{"formula": "O-precovered Ru(0001) (0.25 ML, hcp sites, 2×2)", "case": "intact adsorbed SiH3(NiPr2), adsorbed at an areal density of 0.99/nm²", "xc": "r²SCAN on r²SCAN+rVV10 geometries", "remark": "at best metastable, as a reacted form is lower", "electron work function (EWF) with adsorbate [eV]": 4.24}